1. Mo1 Nb1 S6 V1, neutral vacancy on the sulfur sublattice (next to 1 Mo and 2 Nb) in a sheet, 27 atoms/cell: HISS (remark: doubtful) EA 6.06 eV
2. Co1 Pd3 (I4/mmm, No. 139), (1 0 0) surface, 7.6-Å-thick slab: WC (remark: doubtful: it includes the strain energy of another functional's geometry) γ_surf 2.02 J/m^2
3. Hf1 Se3 Zr1 (R-3, No. 148): r²SCAN (remark: doubtful) c-axis length 19.15 Å
4. C1 Hf1 N6 Ti6 (R3m, No. 160), oxygen incorporated on the nitrogen sublattice (site 6 of 6), 16.7% O doping: PBEsol+DMFT largest local d moment surviving at long times in the paramagnet 0.227 μ_B, largest instantaneous d-shell magnetic moment 1.483 μ_B
5. As2 Ni4 Y1 (P42/mnm, No. 136): LDA (remark: doubtful: it includes the strain energy of another functional's geometry) heat of formation -0.69 eV per atom
6. Ba1 In1 Sr1, (110)-oriented slab, ~14 Å thick, outermost Ba replaced by Na: HISS calculated band gap Eg 0.00 eV
7. La1 Ni1 O4 Sr1 (I4mm, No. 107), (1 0 0) surface, 7.6-Å-thick slab: PBEsol electronic density of states near the Fermi level (within about 0.2 eV) 0.319 states/eV per atom, spin polarisation near the Fermi level -58.77 %, largest on-site spin moment 0.508 μ_B
8. La1 O6 Y3 (R3, No. 146): RS-DDH calculated widest gap in the density of states around EF 6.463 eV, calculated energy gap between occupied and unoccupied states 6.463 eV
9. Ga1 S1 (R-3m, No. 166), chromium incorporated on the sulfur sublattice, 25% Cr doping: HSE06 (remark: doubtful: the moment doesn't fit the electron count, so bands are partly filled on this k-mesh) calculated energy gap between occupied and unoccupied states 0.000 eV, total magnetic moment per cell 2.8 μ_B, largest on-site spin moment 3.066 μ_B
10. Li2AgMnCl6 (P1), neutral Li vacancy (site 2 of 2), 30-atom cell, from the pure elements: r²SCAN formation enthalpy 3.78 eV
11. Cu1 Sc1 Se2 (P3m1, No. 156), nickel incorporated on the copper sublattice, sublattice concentration 1/9: LDA calculated widest gap in the density of states around EF 0.442 eV, calculated energy gap between occupied and unoccupied states 0.000 eV
12. As2 Ca1 Ga2 O7 (R32, No. 155), neutral oxygen interstitial, 36-atom supercell, referenced to the pure elements: BEEF-vdW (remark: doubtful: it includes the strain energy of another functional's geometry) formation enthalpy -0.82 eV